First-principles data

Task: estimate the r²SCAN result for a (10-12)-oriented surface of Zr2PbN (P63/mmc).
Answer: γ$_{surf}$ 1.3 J/m²

Task: estimate the r²SCAN result for a (011)-oriented triclinic copper metavanadate surface (#2).
Answer: γ$_{surf}$ 0.5 J/m²

Task: estimate the r²SCAN result for the (110) surface of LiBa3Zr5Ta3O21 (Cmc21).
Answer: γ$_{surf}$ 1.1 J/m²

Task: estimate the r²SCAN+rVV10 result for a (100)-oriented orthorhombic Bi$_2$Se$_2$S surface (#62).
Answer: γ$_{surf}$ 0.3 J/m²

Task: estimate the r²SCAN result for a (201)-oriented tetragonal Ra$_4$OF$_6$ surface (#137).
Answer: γ$_{surf}$ 0.3 J/m²

Q: What does r²SCAN give for the (010) face of orthorhombic HfZnAl$_2$ intermetallic (#63)?
A: The γ$_{surf}$ is 1.5 J/m².

Q: What does r²SCAN+rVV10 give for the (0001) surface of RbSnP (P63mc) (remark: may be polar)?
A: The γ$_{surf}$ is 0.5 J/m².

Task: estimate the r²SCAN result for the (010) face of orthorhombic Ti$_3$Sn$_7$O$_{20}$ (titanium tin oxide) (#65).
Answer: γ$_{surf}$ 1.1 J/m²

Task: estimate the r²SCAN result for a (001)-oriented MoSi2-type Hf$_2$Cu surface.
Answer: γ$_{surf}$ 1.9 J/m²

Task: estimate the r²SCAN result for a (103)-oriented tetragonal AgCuHgGeS$_4$ surface (#82).
Answer: γ$_{surf}$ 0.4 J/m²

Q: What does r²SCAN+rVV10 give for the (123) surface of CdZnSn2As4 (I-4) (remark: may be polar)?
A: The γ$_{surf}$ is 0.8 J/m².

Task: estimate the r²SCAN result for the (11$\bar{2}$6) face of rhombohedral LaMg$_2$Ni$_9$ intermetallic (#166).
Answer: γ$_{surf}$ 1.7 J/m²

Q: What does r²SCAN give for the (110) surface of PrFe4B4 (P42/n)?
A: The γ$_{surf}$ is 2.1 J/m².

Task: estimate the r²SCAN result for the (211) face of tetragonal NiAl$_2$ intermetallic (#139) (no spin).
Answer: γ$_{surf}$ 1.8 J/m²

Task: estimate the r²SCAN+rVV10 result for a (001)-oriented anti-Ruddlesden-Popper Ca$_4$P$_2$O surface.
Answer: γ$_{surf}$ 0.8 J/m²

Q: What does r²SCAN give for the (112) face of tetragonal AcRh$_2$Sn$_2$ intermetallic (#129)?
A: The γ$_{surf}$ is 1.1 J/m².